Computed values

We ran PET-OMat-S+D3(BJ) (machine-learned potential) on Al1 Ga6 P7 (R3m, #160) (+3% uniaxial deformation along [11-20], cell otherwise fixed) and found that its E(ε) − E(0) is 8.617 meV atom⁻¹ and its uniaxial stress (tension positive) is 4.412 GPa.
We ran PBE on Cd2SSe (R-3m) (-1.6% biaxial strain in the (0001) plane) and found that its E(ε) − E(0) is 4.052 meV atom⁻¹ and its mean in-plane normal stress in the tension-positive convention is -1.831 GPa.
We ran PET-MAD-S 1.6 (machine-learned potential) on ordered Sn0.5Ge0.25Si0.25 (R3m, #160) (under uniaxial strain of -1.2% in the [11-20] direction) and found that its E(ε) − E(0) is 0.806 meV atom⁻¹ and its uniaxial stress (tension positive) is -0.719 GPa.
We ran SevenNet-0+D3(BJ) (machine-learned potential) on Sb4SeTe5 (P1) (+0.5% biaxial strain in the (010) plane) and found that its E(ε) − E(0) is 0.193 meV atom⁻¹ and its mean in-plane normal stress in the tension-positive convention is 0.199 GPa.
We ran PET-OMAD-S (machine-learned potential) on Hf1 O4 Sn1 (Cmmm, #65) (under uniaxial strain of +1.2% in the [100] direction) and found that its E(ε) − E(0) is 1.790 meV atom⁻¹ and its uniaxial stress (tension positive) is 3.858 GPa.
When ordered Ge0.375Si0.625 (Cm, #8) (under uniaxial strain of +1.5% in the [100] direction) is calculated with PET-OMat-S (machine-learned potential), the E(ε) − E(0) is 2.271 meV atom⁻¹ and the uniaxial stress (tension positive) is 2.217 GPa.
We ran MACE-MPA-0 (machine-learned potential) on Co2 Ni1 Pd1 (R-3m, #166) (biaxially strained by -1% in the (0001) plane) and found that its E(ε) − E(0) is 3.110 meV atom⁻¹ and its mean in-plane normal stress in the tension-positive convention is -4.162 GPa.
We ran PBE on zinc-blende GaAs (F-43m) (+0.8% uniaxial strain along [110]) and found that its E(ε) − E(0) is 0.476 meV atom⁻¹ and its uniaxial stress (tension positive) is 0.797 GPa.
When PbZrO3 (P4mm) (+2% biaxial strain in the (001) plane, other dimensions held) is calculated with PET-MAD-S 1.6 (machine-learned potential), the E(ε) − E(0) is 11.28 meV atom⁻¹ and the mean in-plane normal stress in the tension-positive convention is 5.896 GPa.
When hexagonal BN (under uniaxial strain of -3% in the [1-100] direction) is calculated with rev-vdW-DF2, the E(ε) − E(0) is 21.86 meV atom⁻¹ and the uniaxial stress (tension positive) is -26.13 GPa.
When Ta (Im-3m, #229) (biaxially strained by -1% in the (001) plane) is calculated with spline MEAM (force field), the E(ε) − E(0) is 2.747 meV atom⁻¹ and the mean in-plane normal stress in the tension-positive convention is -2.437 GPa.
We ran PBEsol+D3(BJ) on ordered Hg0.5Cd0.5Se0.5Te0.5 (Pmm2, #25) (biaxially strained by -1.5% in the (010) plane) and found that its E(ε) − E(0) is 2.816 meV atom⁻¹ and its mean in-plane normal stress in the tension-positive convention is -0.993 GPa.
When Nb1 O4 Zr1 (P-4m2, #115) (biaxially strained by +0.75% in the (001) plane) is calculated with PET-MAD-S 1.6 (machine-learned potential), the E(ε) − E(0) is 2.165 meV atom⁻¹ and the mean in-plane normal stress in the tension-positive convention is 4.246 GPa.
When Hf1 Mo1 N2 (P-3m1, #164) (biaxially strained by -3% in the (0001) plane) is calculated with PET-OMat-S (machine-learned potential), the E(ε) − E(0) is 21.87 meV atom⁻¹ and the mean in-plane normal stress in the tension-positive convention is -11.55 GPa.
When Au1 Sb1 Sn8 (C222, #21) (biaxially strained by -2.4% in the (001) plane) is calculated with r²SCAN, the E(ε) − E(0) is 4.710 meV atom⁻¹ and the mean in-plane normal stress in the tension-positive convention is -1.180 GPa.
When Cu1 Mn1 Sb1 (I-4m2, #119) (biaxially strained by -2% in the (001) plane) is calculated with MACE-MPA-0 (machine-learned potential), the E(ε) − E(0) is 4.181 meV atom⁻¹ and the mean in-plane normal stress in the tension-positive convention is -1.761 GPa.